Calculated properties

Within r2SCAN, Ge1 Si3 (C2/m) is found to have a computed min. direct gap of 1.06 eV.
the potassium phosphide K7P3 (P2_1/m) was studied in HSE06, where its computed band gap equals 0.00 eV.